When Zn₂Au₂SrBa₂As₄ (space group No. 12) is calculated with hybrid DFT (HSE06) (remark: doubtful: it includes the strain energy of another functional's geometry), the ΔE_mix vs. P3̄m1 Ba₃Au₂Zn₂As₄ and P3̄m1 Sr₃Au₂Zn₂As₄ is 4.734 meV/atom.